Computed values

AuPdPtZn [P4/mmm, no. 123], superlattice period 1 + 1 by PET-MAD-S 1.6 (machine-learned potential) → volume 15.3 Å³ per atom